Task: estimate the DFT (PBEsol) result for grain boundary diffusion of Cd along the Σ5 (310)[001] symmetric tilt grain boundary in fcc Cu (remark: the same calculation in r2SCAN missed its lab check).
Answer: energy of the substitutional Cd above the most stable state of Cd there 0.00 eV, energy of the pair of substitutional Cd and a vacancy on Cu sites above the most stable state of Cd there 0.44 eV and energy of the Cd interstitial or interstitialcy above the most stable state of Cd there 0.25 eV